DFT results

Formula & Symmetry & Theory & Remark & Energy of mixing ΔE_mix (reference states: MgGa2O4 and CdGa2O4, both in space group R3m) [meV/atom] \\
\hline
ordered Mg0.5Cd0.5Ga2O4 & R3m, #160 & WC & doubtful: it includes the strain energy of another functional's geometry & -3.253 \\